VNIBr₃ [P-1] by HSE06+D3(BJ) -> E_form -0.66 eV/atom
Ir-Au-Zn compound Ir₂AuZn₄ [Cmmm] by PBEsol -> E_form -0.20 eV/atom
Ag₂HgGeS₂Se₂ [Fmm2] by WC -> E_form -0.23 eV/atom
CsRbBr2F2 [I4mm] by r²SCAN+D3(BJ) -> E_form -2.08 eV/atom
Ca₂OBrI [C2/m] by r²SCAN -> E_form -2.60 eV/atom
Ag3TaS2Te2 [C2] by r²SCAN -> E_form -0.35 eV/atom
BiSbAlS4Br [Cm] by LDA (remark: doubtful: it includes the strain energy of another functional's geometry) -> E_form -0.77 eV/atom
CuGaSeTe [I2₁2₁2₁] by r²SCAN+D4 -> E_form -0.42 eV/atom
BaAgI5Br [P1] by LDA (remark: doubtful: it includes the strain energy of another functional's geometry) -> E_form -1.06 eV/atom
Cu-Sn compound Cu₃Sn [I4/mmm] by SG4 -> E_form -0.03 eV/atom [lab value: Cu3Sn (ε): formation enthalpy -30 kJ/mol]
cesium sodium chromium chloride (CsNaCrCl₆) [P312] by r²SCAN -> E_form -1.59 eV/atom
Ti-W compound Ti₄W [R-3m] by r²SCAN+SOC -> E_form 0.05 eV/atom